DFT results

r2SCAN gives YPt2Pb (P63/mmc) a volume of 21.1 Å³/atom.

r2SCAN predicts that ZrTe3 (P21/m) (wavelength: 633, thickness: 10) has a least plasma energy over polarisations of 0.94 eV, a reflectance at 633 nm of 41 %, a plasmonic quality −ε1/ε2 at 633 nm of 0.00, a lightness L* of 67, a redness a* of 4 and a yellowness b* of 2.

r2SCAN predicts that Sc2RuIn (Fm-3m) has a calculated band gap of 0.00 eV.

rev-vdW-DF2 predicts that In2NbMoS4 (Pmm2) has a calculated band gap of 0.00 eV.

r2SCAN gives HgZn3Se4 (P-43m) a volume of 24.3 Å³/atom.

r2SCAN gives Ca3TlH4 (P4/mmm) a volume of 17.2 Å³/atom.

r²SCAN+rVV10 gives Sr2MgH6 (P-3m1) a formation energy of -0.57 eV/atom.

r2SCAN gives Zr6AuBi (Pm-3) a volume of 21.9 Å³/atom.